Calculated properties

Formula & Case & Functional & Si-Ge distance at the transition state (a bond that the reaction forms) [Å] & Si-H distance at the transition state (a bond that the reaction forms) [Å] & Si-Si distance at the transition state (a bond that the reaction breaks) [Å] & Ge-H distance at the transition state (a bond that the reaction breaks) [Å] & Lower bound on the transition state's imaginary frequency [cm-1] \\
\hline
Si(001) surface with a 2×1 surface unit cell and H termination & reaction Si2H6(g) + H* → SiH3* + SiH4(g) (exchange with a surface group; the two bonds swap partners) at a surface Ge atom next to Ge, 2.36 nm² supercell & r²SCAN+rVV10 & 2.98 & 1.75 & 2.72 & 2.27 & 788 \\